{"formula": "Sc2CoCGe", "sg": "C2/m, monoclinic", "xc": "r2SCAN", "mean distance from the C site to its 9 nearest neighbours [Å]": 2.442}